r2SCAN+rVV10 gives a surface O atom (bonded to Zn and Ga, and to Ta of the adsorbate; 0.2 Å below the adsorbate-free surface's top heavy atom) beside reacted Ta(NMe2)5 (turned into C10H31N5Ta (with H from the slab, on Ga and O)) on am-InGaZnO<sub>4</sub> with a surface OH concentration of 6.9 per nm² (coverage 0.86 per nm²) (remark: one small patch, and a learned potential made the glass; the surface is metastable, as it has a lower form; other products may be lower) an interatomic distance between bonded O and Zn atoms of 1.95 Å, an interatomic distance between bonded O and Ga atoms of 2.18 Å and a surface–adsorbate O–Ta bond length of 1.98 Å.

ωB97M-V//ωB97X-D3(BJ) gives gaseous MoCp(OH) (name: (cyclopentadienyl)(hydroxo)molybdenum) (remark: the singlet is spin-contaminated, so the true gap is probably about twice this) a singlet energy relative to the triplet (without ZPE) of 0.22 eV.

r2SCAN meta-GGA predicts that an interstitial F atom complexed with a Pt substitutional in diamond cubic Si (charge 0, C1 but nearly Cs symmetry, atom: the defect's F, with 2 Si as neighbours) has a Si–F–Si bond angle of 175 °.

r2SCAN-D4//PBE0-D3(BJ) gives the gas-phase reaction WOBr4 → WBr4 + O (remark: not checked against measurements) a bond strength as the dissociation enthalpy at T = 298 K of 590.2 kJ mol⁻¹.